Simulation summary

Within rev-vdW-DF2, Sn on Mo's site beside an adatom of H in free-standing monolayer 2H-MoS2 (remark: not checked against measurements) is found to have an association energy (neutral defects, positive means attraction) of 1.63 eV.